r²SCAN gives CoZr<sub>2</sub>Sc in Pnma, #62 an imaginary part of the interband dielectric function at 0.5 eV of 72, an imaginary part of the interband dielectric function at 0.75 eV of 51, an imaginary part of the interband dielectric function at 1 eV of 43, an imaginary part of the interband dielectric function at 1.25 eV of 35, an imaginary part of the interband dielectric function at 1.5 eV of 31 and an imaginary part of the interband dielectric function at 2 eV of 24.
r2SCAN shifted to the HSE06 gap predicts that MoAlAcO<sub>6</sub> in P312, #149 has a direct absorption edge (α = 1 μm⁻¹) of 4.09 eV, a calculated absorption onset relative to the band gap of 0.57 eV, a direct absorption edge (α = 10 μm⁻¹) of 4.33 eV, a direct optical absorption coefficient α at λ = 589 nm of 0.00 per μm and an ideal solar cell efficiency for a 0.5 μm thick absorber with direct absorption only of 0.1 %.
r²SCAN gives SnZn<sub>2</sub>Zr in P4/mmm, #123 an imaginary part of the interband dielectric function at 0.5 eV of 15, an imaginary part of the interband dielectric function at 0.75 eV of 17, an imaginary part of the interband dielectric function at 1 eV of 14, an imaginary part of the interband dielectric function at 1.25 eV of 12, an imaginary part of the interband dielectric function at 1.5 eV of 14 and an imaginary part of the interband dielectric function at 2 eV of 22.
r²SCAN predicts that PdCa<sub>3</sub>Ba in Pm-3m, #221 has a minimum Ca–Pd interatomic distance of 2.90 angstrom and a minimum Ba–Ca interatomic distance of 4.10 angstrom.
r²SCAN predicts that Gd5As2O10I in C2/m has an absolute local spin moment on Gd including SOC of 6.83 μB.
r²SCAN predicts that Ca3CuSi3 in C2/m has a ΔE<sub>f</sub> of -0.54 eV atom⁻¹.
r2SCAN+rVV10 predicts that the 121Sb Mössbauer spectrum of LaMnSb2 in P4/nmm has an average Mössbauer isomer shift (IS) referenced to InSb of 0.30 mm/s.
r²SCAN predicts that SnCaLi in P-6m2, #187 has an intensity reflection coefficient at 450 nm of 53 %, an intensity reflection coefficient at 550 nm of 48 %, an intensity reflection coefficient at 633 nm of 43 % and an intensity reflection coefficient at 650 nm of 43 %.
r²SCAN predicts that α2-GaTi<sub>3</sub> has an imaginary part of the interband dielectric function at 0.5 eV of 82, an imaginary part of the interband dielectric function at 0.75 eV of 61, an imaginary part of the interband dielectric function at 1 eV of 49, an imaginary part of the interband dielectric function at 1.25 eV of 37, an imaginary part of the interband dielectric function at 1.5 eV of 24 and an imaginary part of the interband dielectric function at 2 eV of 24.
r²SCAN gives Y<sub>2</sub>PbO<sub>2</sub> in I4/mmm, #139 a real part of the relative permittivity at 633 nm of 0.37 and an imaginary part of the dielectric function at 633 nm of 0.49.
r²SCAN predicts that Ca<sub>5</sub>Si<sub>2</sub>N<sub>6</sub> in C2/c, #15 has a number of 3p electrons per silicon atom in filled states of 1.1, a normalized first moment of the occupied Si 3p projected density of states about the VBM of -3.87 eV, a number of 2p electrons per nitrogen atom in filled states of 4.7 and a normalized first moment of the occupied N 2p projected density of states about the VBM of -2.16 eV.
r2SCAN+U gives Ta<sub>2</sub>CrBa<sub>3</sub>O<sub>9</sub> in C2/m, #12 an E<sub>hull</sub> of 14 meV atom⁻¹, a ρ<sub>calc</sub> of 7.68 g/cm³ and a formation enthalpy with spin-orbit coupling of -3.213 eV atom⁻¹.